* amorphous HfO2 with 6.7 OH per nm², recoil ejection of OH from the surface, kick along the outward normal to the group OH as a whole, which has 2 O-Hf bonds to the surface and whose O lies 1.41 Å below the highest atom, 1.19 nm² cell at 0 K, one trajectory after a recoil of 8.147 eV: r2SCAN molecular dynamics (remark: a learned potential made the glass) magnetic moment within the OH's atomic spheres (at 5.73 fs) 0.00 μB, magnetic moment within the OH's atomic spheres (at 12.15 fs) 0.00 μB, magnetic moment within the OH's atomic spheres (at 18.32 fs) 0.00 μB, magnetic moment within the OH's atomic spheres (at 26.68 fs) 0.00 μB, magnetic moment within the OH's atomic spheres (at 37.16 fs) 0.00 μB, magnetic moment within the OH's atomic spheres (at 47.66 fs) 0.39 μB